Calculated properties

Formula  Case  Functional  Remark  Result
clean α-Al2O3(0001) surface  C atom (bonded to 2 H, C and S) of intact adsorbed EtSH, 0.73 nm⁻² coverage  r2SCAN ΔSCF on r2SCAN+rVV10 geometries  not checked against measurements  core-level C 1s binding-energy shift (relative to C bonded to 2 H, C and S in gaseous EtSH) -0.24 eV; initial-state part of the C 1s shift (relative to C bonded to 2 H, C and S in gaseous EtSH) 0.76 eV; final-state (screening) part of the C 1s shift (relative to C bonded to 2 H, C and S in gaseous EtSH) -1.00 eV
Ru(0001) with a quarter monolayer of atomic oxygen adsorbed at hcp hollows in a (2×2) arrangement  C atom (in C5H5; bonded to H and 2 C, and to Ru of the surface; C-C 1.42 to 1.46 Å, C-surface Ru 2.40 Å; one of 2 alike) of the adsorbed product of the step RuCp2 → Ru(C5H5)* + C5H5*, 0.99 nm⁻² coverage  RPBE ΔSCF on r2SCAN+rVV10 geometries  not checked against measurements; the product may have lower forms  C 1s core-level shift relative to C bonded to H, 2 C and Ru in gas-phase RuCp2 (adsorbate-free surface's work function added) -0.68 eV
Cu(111) (clean surface)  C atom (bonded to O and 2 C; one of 2 alike) of intact adsorbed acetylacetone (enol), 1.14 nm⁻² coverage  r2SCAN ΔSCF on r2SCAN+rVV10 geometries  not checked against measurements  core-level C 1s binding-energy shift (relative to C bonded to O and 2 C in gaseous Hacac, 1.25, 1.43 and 1.50 Å from its heavy neighbours, after adding the adsorbate-free surface's work function) -2.16 eV; initial-state part of the C 1s shift (relative to C bonded to O and 2 C in gaseous Hacac, 1.25, 1.43 and 1.50 Å from its heavy neighbours, after adding the adsorbate-free surface's work function) 1.39 eV; final-state (screening) part of the C 1s shift (relative to C bonded to O and 2 C in gaseous Hacac, 1.25, 1.43 and 1.50 Å from its heavy neighbours, after adding the adsorbate-free surface's work function) -3.55 eV
hydrogen-passivated Si(100)-2×1 surface with a single H on every dimer atom  C atom (in C5H13O2Si; bonded to 2 H and 2 C) of the adsorbed product of the step Si-H* + Si(nPr)(OMe)3 → Si-Si(nPr)(OMe)2* + MeOH, 0.85 nm⁻² coverage  PBEsol ΔSCF on r2SCAN+rVV10 geometries  not checked against measurements; the product may have lower forms  core-level C 1s binding-energy shift (relative to C bonded to 2 H and 2 C in gaseous Si(nPr)(OMe)3) -1.09 eV
bare monoclinic HfO2(-111)  C atom (bonded to 2 O, and to O and Hf of the surface) of intact adsorbed CO2, coverage 0.76 per nm²  r2SCAN ΔSCF on r2SCAN+rVV10 geometries  not checked against measurements; less sure, as electrons probably drifted into a level that the hole pulls down  C 1s binding energy shift relative to C bonded to 2 O in gas-phase CO2 -2.82 eV; core-hole screening part of the C 1s CLS relative to C coordinated to 2 O in an isolated CO2 molecule -2.93 eV
hydroxylated h-La2O3(0001) with 10.0 OH nm⁻²  C atom (in C6H16HfN2; bonded to 3 H and N; one of 2 alike) of the adsorbed product of the step O-H* + O-Hf(NEtMe)3* → (O)2Hf(NEtMe)2* + HNEtMe (earlier: Hf(NEtMe)4 binds at O-H and loses NEtMe as HNEtMe), 0.83 nm⁻² coverage  HSE06 ΔSCF on r2SCAN+rVV10 geometries  not checked against measurements; one of several forms of this termination; the surface is metastable, as it has a lower form; the product may have lower forms; a little less sure, as it converged slowly  change in C 1s binding energy from its value for C bonded to 3 H and one N in tetrakis(ethylmethylamido)hafnium(IV) vapour -1.67 eV
amorphous SiO2 with 4.1 OH per nm²  C atom (in a molecule with no bond to the surface; bonded to H and 2 C; one of 3 alike) of intact adsorbed pyridine, coverage 0.69 per nm²  PBEsol ΔSCF on r2SCAN+rVV10 geometries  not checked against measurements; one small patch, and a learned potential made the glass; the surface is metastable, as it has a lower form  core-level C 1s binding-energy shift (relative to C bonded to H and 2 C in gaseous pyridine, 1.39 and 1.39 Å from its heavy neighbours) -0.20 eV
clean Si-Co-Si trilayer-terminated CoSi2(111)  C atom (bonded to 3 F and C) of intact adsorbed CF3COOH, 0.91 nm⁻² coverage  r2SCAN ΔSCF on r2SCAN+rVV10 geometries  not checked against measurements; at best metastable, as a reacted form is lower  C 1s core-level shift relative to C bonded to 3 F and one C in gas-phase CF3COOH after adding the work function of the adsorbate-free surface -1.92 eV; initial-state C 1s CLS vs C bonded to 3 F and C in CF3COOH(g), with the adsorbate-free surface work function Φ added 0.30 eV; screening contribution to the C 1s binding energy shift with respect to C bound to 3 F and C in gaseous CF3COOH (adsorbate-free surface work function added) -2.22 eV